Au2AgSn4 (space group #166) by PET-OMAD-S (machine-learned potential) => shear modulus (VRH average) 14.40 GPa, Young's modulus E in the Hill approximation 40.52 GPa, C11 89.15 GPa, C12 65.67 GPa, C13 60.43 GPa, C33 104.8 GPa
Pt5NiAu4 (space group P4/mmm) by PET-OMat-S (machine-learned potential) => shear modulus (VRH average) 33.85 GPa, Young's modulus E in the Hill approximation 95.72 GPa, C11 262.0 GPa, C12 138.7 GPa, C13 164.3 GPa, C33 213.2 GPa
ReMoO6 (space group #123) by SevenNet-l3i5 (machine-learned potential) => shear modulus (VRH average) 107.1 GPa, Young's modulus E in the Hill approximation 275.0 GPa, C11 574.1 GPa, C12 43.83 GPa, C13 37.34 GPa, C33 520.5 GPa
TaFeNi2 (space group #123) by PET-OMat-S (machine-learned potential) => shear modulus (VRH average) 104.3 GPa, Young's modulus E in the Hill approximation 265.6 GPa, total-energy difference E − E_Amm2 -12.77 meV atom⁻¹, Poisson's ratio ν_H in the Hill approximation 0.274, v_L (polycrystal) 5.289 km s⁻¹, polycrystalline shear wave velocity 2.954 km s⁻¹
Ir3Pt2Ni (space group #12) by MACE-MPA-0 (machine-learned potential) => shear modulus (VRH average) 127.1 GPa, Young's modulus E in the Hill approximation 335.0 GPa, Poisson's ratio ν_H in the Hill approximation 0.318, v_L (polycrystal) 4.907 km s⁻¹, polycrystalline shear wave velocity 2.533 km s⁻¹, Debye temperature derived from elastic moduli 347.6 K
LaYNi4Ga2 (space group #187) by SevenNet-0 (machine-learned potential) => shear modulus (VRH average) 25.36 GPa, Young's modulus E in the Hill approximation 68.23 GPa, C11 131.8 GPa, C12 66.91 GPa, C13 52.15 GPa, C33 82.18 GPa
TiNi5 (space group #12) by PET-OMat-S (machine-learned potential) => shear modulus (VRH average) 75.89 GPa, Young's modulus E in the Hill approximation 201.1 GPa, total-energy difference E − E_Cmmm 16.19 meV atom⁻¹, Poisson's ratio ν_H in the Hill approximation 0.325, v_L (polycrystal) 5.941 km s⁻¹, polycrystalline shear wave velocity 3.027 km s⁻¹
LuCuO3 (space group #221), on the lattice of LaCuO3 by SevenNet-0 (machine-learned potential) => shear modulus (VRH average) 65.12 GPa, Young's modulus E in the Hill approximation 167.9 GPa, C11 235.0 GPa, C12 81.35 GPa, C44 58.31 GPa, Poisson's ratio ν_H in the Hill approximation 0.289
La2DyAg (space group #139) by PET-OMat-S (machine-learned potential) => shear modulus (VRH average) 20.24 GPa, Young's modulus E in the Hill approximation 50.83 GPa, C11 60.08 GPa, C12 23.50 GPa, C13 25.53 GPa, C33 44.97 GPa
Cr2Fe3Co2 (space group #8) by MACE-MPA-0 (machine-learned potential) (remark: doubtful: it relaxed to a cell whose proportions differ from the given one's by over 8%) => shear modulus (VRH average) 75.72 GPa, Young's modulus E in the Hill approximation 198.9 GPa, Poisson's ratio ν_H in the Hill approximation 0.313, v_L (polycrystal) 5.880 km s⁻¹, polycrystalline shear wave velocity 3.065 km s⁻¹, Debye temperature derived from elastic moduli 452.9 K
MgHf2Ni9 (space group #123) by PET-OMat-S (machine-learned potential) => shear modulus (VRH average) 79.77 GPa, Young's modulus E in the Hill approximation 205.4 GPa, C11 235.0 GPa, C12 124.6 GPa, C13 127.3 GPa, C33 221.8 GPa
WPt5 (space group #123), on the lattice of CrPt5 by PBEsol => shear modulus (VRH average) 121.0 GPa, Young's modulus E in the Hill approximation 327.8 GPa, C11 602.8 GPa, C12 204.7 GPa, C13 312.5 GPa, C33 511.9 GPa
Sc3SbSe2Te4 (space group Pm) by MACE-MPA-0+D3(BJ) (machine-learned potential) => shear modulus (VRH average) 20.69 GPa, Young's modulus E in the Hill approximation 49.26 GPa, Poisson's ratio ν_H in the Hill approximation 0.191, v_L (polycrystal) 3.105 km s⁻¹, polycrystalline shear wave velocity 1.919 km s⁻¹, Debye temperature derived from elastic moduli 209.2 K
Sr2GeO2S2 (space group C2/m) by PBEsol => shear modulus (VRH average) 37.37 GPa, Young's modulus E in the Hill approximation 95.42 GPa, Poisson's ratio ν_H in the Hill approximation 0.277, v_L (polycrystal) 5.180 km s⁻¹, polycrystalline shear wave velocity 2.877 km s⁻¹
diphosphorus triselenide (P2Se3) (space group #164) by LDA => shear modulus (VRH average) 23.52 GPa, Young's modulus E in the Hill approximation 60.74 GPa, C11 136.4 GPa, C12 37.93 GPa, C13 20.05 GPa, C33 55.27 GPa
MgZrSe2 (space group #194) by PBEsol => shear modulus (VRH average) 53.11 GPa, Young's modulus E in the Hill approximation 133.2 GPa, C11 144.2 GPa, C12 48.81 GPa, C13 65.95 GPa